First-principles data

At the optB88-vdW//rev-vdW-DF2 level, the reaction Al(CH3)2Cl* → Al(CH3)2* + Cl* on Al-terminated Al3Ti(110) precovered with 6.4 I per nm² (1.4 nm² cell) (remark: the same calculation in rev-vdW-DF2 missed its lab check on clean surfaces' barriers; the layer has a lower arrangement that the search missed; the saddle has no imaginary mode on a rigid slab; the surface itself rearranges; counts from the reactant's rearranged layer; the top may be too high, as its layer is in a higher form than the reactant's; it binds differently on the clean surface; the clean surface's value is doubtful) shows a ΔΔE_TS (covered − clean, each vs. gas phase) of 1.22 eV.
According to rev-vdW-DF2, the reaction Al(N(CH3)2)3* → Al(N(CH3)2)2* + N(CH3)2* on Al-terminated θ-CuAl2(001) precovered with 2.2 hfac per nm² (1.83 nm² cell, hfac: hexafluoroacetylacetonate) (remark: this method missed its lab check on clean surfaces' barriers; the layer has a lower arrangement that the search missed; the surface itself rearranges; the layer rearranges into a higher form than its reference, and a lower one may exist; the search may have missed a lower arrangement of the layer; it binds differently on the clean surface) has a ΔΔE_TS (covered − clean, each vs. gas phase) of 2.13 eV.
At the rev-vdW-DF2 level, the reaction HCl* → Cl* + H* on Si-terminated tetragonal WSi2(112) precovered with 7.2 N per nm² (1.24 nm² cell) (remark: this method missed its lab check on clean surfaces' barriers; the saddle has no imaginary mode on a rigid slab; the surface itself rearranges) shows a ΔΔE_TS (covered − clean, each vs. gas phase) of -0.13 eV.
According to optB88-vdW//rev-vdW-DF2, O2* splitting into 2 O* on Rh(111) precovered with 1.9 MeCp per nm² (1.57 nm² of surface per periodic cell) (remark: the same calculation in rev-vdW-DF2 missed its lab check on clean surfaces' barriers; the clean surface's value is doubtful; the clean surface's cell may differ in width) has a ΔΔE_TS (covered − clean, each vs. gas phase) of -0.25 eV.